Computed values

PtSnSe4, nanosheet, +2.4% in-plane uniaxial strain perpendicular to the shortest lattice vector, other dimensions fixed by r²SCAN → electron affinity (EA) 4.74 eV
Sn2Cu3Ag3 [Pmm2, #25], under biaxial strain of -1% in the (100) plane by PBEsol → DOS near EF (about ±0.2 eV) 0.265 states/eV per atom, strain energy 1.348 meV atom⁻¹, direction-averaged in-plane stress σip (positive for tension) -1.341 GPa
Sn2CO6 [C2, #5] by GW (G₀W₀@PBE) → calculated minimum vertical band gap 3.462 eV
Fe2AlSi [Fm-3m, #225] by PBEsol → DOS near EF (about ±0.2 eV) 0.767 states/eV per atom, Fermi-surface average of vF 3.241 10⁵ m/s, elastic modulus C12 160.4 GPa, elastic modulus C44 154.0 GPa
Au2FI [Amm2] by PBEsol+D3(BJ) → N(EF) 0.519 states/eV per atom, Fermi-surface average of vF 3.026 10⁵ m/s
Cd2AsCl [R3m, #160] by LDA → V/N 27.2 Å^3/atom
Al [Fm-3m] by PBEsol+SOC → DOS near EF (about ±0.2 eV) 0.400 states/eV per atom, Fermi-surface average of vF 15.02 10⁵ m/s
Pb5S3Te2 [I-4m2] by PET-OMat-S (machine-learned potential) (remark: without LO-TO splitting) → highest Γ-point phonon frequency 209 cm^-1
CrCuK4S4 [I222, #23], under biaxial strain of +2% in the (001) plane by PET-OMat-S (machine-learned potential) → strain energy 2.900 meV atom⁻¹, direction-averaged in-plane stress σip (positive for tension) 0.847 GPa
ordered Ba0.5Ca0.5ZrO3 [Amm2, #38] by PBEsol → V/N 14.3 Å^3/atom
Sn2Ag3Ni3 [Pm, #6] by PBEsol → ΔHf -0.01 eV atom⁻¹
In2Cd3GeO8 [Cm, #8], uniaxially strained by -3% along [100], zero transverse strain by LDA → mean nearest-neighbour (NN) spacing 1.999 Å, shortest O–neighbor distance in the first coordination shell 1.756 Å, largest O–ligand distance in the first coordination shell 2.202 Å